Calculations on the Ba1 I1 N1 Sr1(01-18) surface (space group R-3m) with r²SCAN+rVV10 yield a surface energy of 0.4 J/m².